Computed values

* α-quartz SiO₂, pair made of a B dopant on a Si site and a vacant O site, total spin moment of 1 μB in the 0 charge state and 0 μB in the -1 charge state: DD-r²SCAN (remark: the pair isn't bound at some charges) acceptor level (0/-1) above E_v 7.27 eV, acceptor level (0/-1) below E_c 3.31 eV
* clean α-Al₂O₃(0001) surface, ordered monolayer of the sulfonic acid C8H18O3S (R-SO3H → RSO3* + H*, R = octyl, H* on a surface anion), Γ = 5.11 molecules nm⁻², 1/cell: rev-vdW-DF2 number of tail bonds in the gauche conformation 0 per cell, average number of bonds formed with the substrate 2 per molecule, average distance from the adsorbate's O to the surface Al atoms it is bonded to 1.99 Å